Calculations on TiNb2Ru6Al3 (Immm) with r²SCAN yield a volume of 14.3 Å³ per atom. With GGA-PBEsol, we obtain for Cs2CaI4 (I4/mmm) a volume of 49.2 Å³ per atom. Calculations on Cu4TiTe4 (I-42m, tetragonal) with PET-OMat-S (machine-learned potential) yield a volume of 24.2 Å³ per atom. Calculations on Pt2Cu3Al2 (R3m) with r²SCAN yield a volume of 13.7 Å³ per atom.